Computed values

Within DD-r2SCAN, Ga on Zn's site next to interstitial O in InGaZnO4 (P2/m) (with its cations ordered, net spin 1 μB at charge 0 and 0 μB at charge -1) (remark: one charge is never the lowest (negative U); such values missed their lab check) is found to have an emission width at 0 K (hole capture at charge -1) of 0.43 eV.
Within optB88-vdW//rev-vdW-DF2, the reaction SiH3CH3* → SiH2CH3* + H* on Si-terminated NbSi2(10-12) precovered with 5.2 I per nm² (1.53 nm² cell) (remark: the same calculation in rev-vdW-DF2 missed its lab check on clean surfaces' barriers; the layer rearranges into a higher form than its reference, and a lower one may exist; the surface itself rearranges) is found to have a reverse activation barrier from the separately adsorbed products of 0.49 eV.
Pd migration by the vacancy mechanism in WSi2 (I4/mmm) (on W's site, paired with a vacancy of W) was studied in DFT (r2SCAN), where its Bader charge of Pd (at the transition state) equals -0.79 e, its magnetic moment of Pd (at the transition state) equals 0 μB, its relaxation volume (at the transition state) equals 11.1 Å³, its shortest Pd-Si distance (at the transition state) equals 2.42 Å and its shortest Pd-W distance (at the transition state) equals 2.92 Å.
a bilayer of GaSe-type Ga2SSe (S-Ga-Ga-Se from the bottom) on PtSe2 in AbC AbbA stacking (sites lettered from the bottom, anions in capitals, strained to a common lattice) was studied in optB86b-vdW (remark: not checked against measurements), where its calculated band gap equals 1.23 eV.
substitutional N on an O site near the amorphous HfO2/amorphous InGa3Zn2O8 interface (0.1 Å into the amorphous InGa3Zn2O8 from interface 1, at a site bonded to 2 Hf + 1 In) was studied in hybrid DFT (HSE06) (remark: one site in one model; this method missed its lab check), where its isotropic N-14 hyperfine coupling of the atom with the most spin (charge state +3) equals 20.2 MHz.
Within HSE06//r2SCAN+rVV10, a single Mn adatom on single-layer WS2 with its in-plane lattice constant expanded by 3% in both directions (remark: the same calculation in r2SCAN+rVV10 missed its lab check on barriers; the program warned about an electronic state; may depend on the cell and k-mesh; functionals disagree on its spin) is found to have a hopping diffusion barrier in the easiest direction of 0.222 eV.
Within rev-vdW-DF2, the reaction Si3H8* → SiH3SiH2* + SiH3* on Ni-terminated δ-Ni2Si(100) (axes b < a < c) precovered with 2.9 PF3 per nm² (1.05 nm² cell) (remark: this method missed its lab check on clean surfaces' barriers; the layer rearranges into a higher form than its reference, and a lower one may exist; the barrier may be too low, as DFT didn't follow the whole path) is found to have a reverse activation barrier from the separately adsorbed products of 1.51 eV and an energy of the transition state relative to the gas-phase reactant of -2.71 eV.
the gas-phase proton-transfer reaction Nb(CH3O)3F2 + CH3OH → Nb(CH3O)4F + HF was studied in collision-limit rate theory on ωB97M-V//ωB97X-D3(BJ) (remark: this method missed its lab check on rates; no saddle was found, and the real rate may be far lower; a second search found a slower path, over a saddle), where its log10 of an upper bound on the reaction probability per collision (100 °C, high-pressure limit) equals -5.0, its log10 of an upper bound on the reaction probability per collision (200 °C, high-pressure limit) equals -4.2, its log10 of an upper bound on the reaction probability per collision (300 °C, high-pressure limit) equals -3.6 and its log10 of an upper bound on the reaction probability per collision (400 °C, high-pressure limit) equals -3.3.
Within PBEsol ΔSCF on r2SCAN+rVV10 geometries, a Si atom (in SiH; bonded to H, and to 4 Ta of the surface) of the adsorbed product of the step SiH3* → SiH2* + H* (earlier: SiH4 dissociates at its bond to H) on bare Ta(110) (coverage 0.81 per nm²) (remark: its lab check passed, but had no case like this; the product may have lower forms) is found to have a core-level Si 2p3/2 binding energy (from the Fermi level, calibrated to one measured line) of 98.95 eV.
Within hybrid DFT (HSE06), an As vacancy carrying 2 added H near the interface of an Al2O3 layer on As-terminated In0.5Ga0.5As(001) (1.1 Å into the In0.5Ga0.5As from interface 1, the upper As-terminated (001) face of In0.5Ga0.5As against Al2O3) (remark: one site in one model; shallow levels aren't counted) is found to have a stable charge across the gap of In0.5Ga0.5As of 1 e.
Within DFT-LDA, P42/nmc tetragonal HfO2, Sc on 12.5% of cation sites, compensating O vacancies on 3.12% of O sites (clamped to the polar phase's (111) plane at -2% biaxial strain, in its own lowest orientation, one quasi-random Hf28Sc4O62 cell) (remark: the same calculation in r2SCAN+rVV10 missed its lab check; the tetragonal cell is distorted, and is tetragonal only on average) is found to have an energy relative to the polar Pca21 film of -17.9 meV per formula unit.
Pt migration by the interstitial mechanism in HfB2 (P6/mmm) was studied in RPBE on r2SCAN geometries (remark: not checked against measurements), where its migration barrier (within the (001) plane) equals 4.59 eV, its upper bound on the migration barrier (in all three dimensions) equals 4.78 eV, its energy of the true interstitial above the lowest form, where it takes a host atom's site equals 4.22 eV and its migration barrier as a true interstitial, never resting on a host atom's site equals 0.37 eV.